Computed values

- InAuTe2 (space group #121): r²SCAN+rVV10 net moment 0.00 μB/atom